Pb3SnSe2Te2 [R3m], neutral antisite Sn on the Se sublattice (Sn_Se) (next to 6 Pb), 32-atom cell, from the pure elements by LAK (remark: doubtful: it includes the strain energy of another functional's geometry) → E_form 3.09 eV
Hg4Po3Te [Pm-3m] by GGA-PBEsol → heat of formation -0.01 eV per atom
CaCuSn [Pnma] by HSE12s → density of states N(E) averaged over approximately E_F ± 0.4 eV 0.360 states/eV per atom
KV2Br3Cl3 [Cm] by r2SCAN meta-GGA → mass density 3.127 g/cm³, avg. NN distance r_NN 2.552 Å, lattice parameter along the a axis 6.480 Å, lattice parameter b 11.32 Å, length of lattice vector c 7.050 Å, interaxial angle β in the conventional cell 90.24 degrees
Zr4Zn2In5 [P2/m] by HSE06 hybrid DFT → bulk modulus K 97 GPa
PtHg, (110) surface slab, about 8 Å thick, with Cd for the outermost Hg by HSE06 hybrid DFT → work function Φ 4.41 eV
CaRuO3 [R-3c], (11-20) surface, 5.5 Å film by HSE06 hybrid DFT (remark: doubtful: the run may have ended in a false, metastable or unconverged electronic or spin state) → electron affinity χ 3.99 eV
La3ZnO6 [Cmc2_1], neutral antisite Zn on the La sublattice (Zn_La) (site 1 of 2), 40-atom cell by r2SCAN+SOC → density of states N(E) averaged over approximately E_F ± 0.4 eV 0.954 states/eV per atom
CaMnSb2(101) [P4/nmm], 4.0 Å film by HSE06 hybrid DFT (remark: not the ground state) → net magnetic moment μ 1.22 μ_B/atom
HgZn2S2Te [P3m1], Se substituting for Te (next to 4 Zn), 1 in 8 by GGA-PBEsol → computed gap between the highest occupied and lowest unoccupied levels 0.000 eV
Ti5Ge3 [P-31m], Sb atom occupying a Ge lattice site (Sb_Ge), 1 in 18 by HSE06 hybrid DFT → substitutional energy 0.65 eV
Co5Te6(10-11) [R-3], 10.8 Å film by GGA-PBEsol → computed band-gap energy 0.00 eV
HfZr2TiSi8 [Amm2], Ta atom occupying a Zr lattice site (Ta_Zr), 1 in 8 by r2SCAN meta-GGA → lattice parameter along the a axis 7.266 Å, lattice parameter b 3.631 Å, length of lattice vector c 14.42 Å, average distance from the impurity site to the 10 nearest atoms 2.767 Å, per-atom volume change ΔV/V_0 -0.918 %
Mg2AgGeTe4 [I-42m], Si atom occupying a Ge lattice site (Si_Ge), 1 in 5 by MVS → density of states N(E) averaged over approximately E_F ± 0.4 eV 0.247 states/eV per atom
AuGeP2 [I-42d], neutral antisite Ge on the P sublattice (Ge_P), 32-atom cell, from the pure elements by MS0 (remark: doubtful: it includes the strain energy of another functional's geometry) → E_form -0.04 eV
SnSiGe2 [Pmc2_1], Al atom occupying a Sn lattice site (Al_Sn) (site 2 of 2), 1 in 8 by r2SCAN meta-GGA → lattice parameter along the a axis 4.072 Å, lattice parameter b 8.237 Å, length of lattice vector c 11.67 Å, average distance from the impurity site to the 4 nearest atoms 2.455 Å, per-atom volume change ΔV/V_0 -1.390 %